First-principles data

Compound  System  Theory  Remark  Result
single Re atom on Se-deficient freestanding monolayer 1T-PtSe2, with a closest pair of Se atoms removed from the top and bottom surfaces  transition-state structure for through-plane migration across the sheet  r2SCAN+rVV10  -  energy required to deform the sheet 2.02 eV
single Ca atom on S-deficient freestanding monolayer 1T-SnS2, with a closest pair of S atoms removed from the top and bottom surfaces  transition-state structure for through-plane migration across the sheet  r2SCAN+rVV10  -  energy required to deform the sheet 4.72 eV
one P atom on free-standing pristine monolayer 1H-WSe2  at the transition state for passing through  r2SCAN+rVV10  bonds of the sheet break open  host-sheet strain energy E_strain 6.90 eV; net spin magnetisation 1 μB
single C atom on a pristine freestanding 1H-WS2 monolayer  at the TS for diffusion through the layer  r2SCAN+rVV10  the top is a crossing of two spin states, not a saddle  host-sheet strain energy E_strain 0.23 eV; net spin magnetisation 0.00 μB; m_opp,max within the PAW sphere 0.15 μB; max. local moment magnitude (PAW sphere) 0.16 μB
Re single atom + 2 V_S2 (adjacent columns) in free-standing 1H-WS2 monolayer  transition-state structure for through-plane migration across the sheet  r2SCAN+rVV10  -  energy required to deform the sheet 5.20 eV
single Pt atom on unsupported pristine trigonal-prismatic (1H) monolayer WSe2 at 6% equibiaxial tensile strain  transition-state structure for through-plane migration across the sheet  r2SCAN+rVV10  -  energy required to deform the sheet 4.26 eV
one Pb atom on free-standing monolayer 1H-WSe2 with two neighbouring Se vacancies in the upper face  at the transition state for passing through  r2SCAN+rVV10  -  energy required to deform the sheet 6.47 eV
isolated Hf atom on defective free-standing ML 1T-TiS2 (one V_S, upper S sublayer)  transition-state structure for through-plane migration across the sheet  r2SCAN+rVV10  -  energy required to deform the sheet 4.99 eV